Computed values

Compound  Case  Theory  Remark  Infrared intensity (per cell, field normal to the surface) [km/mol]
α-cristobalite SiO2(101) with a single-silanol density of 4.9 nm⁻²  band of the Si-O stretch of O bonded to Hf and Si (mixed with the Hf-O stretch of O bonded to Hf and Si; one mode per cell) at the reacting site before the step O-HfCl3* + N2H4 → O-HfCl2(NHNH2)* + HCl (earlier: HfCl4 binds at O-H and loses Cl as HCl), 1.6 nm² cell  PBEsol  not checked against measurements  340
otherwise H-covered Si(110)  band of the bend of SiH bonded to three Si (6 modes per cell) at the reacting site before the step Cl* + H* → HCl(g) (at two bonded surface atoms (Si-Cl and Si-H)), 1.3 nm² cell  r2SCAN+rVV10  not checked against measurements; this method's intensities are noisy on Si and Ge, and weak ones by twofold or more  4.0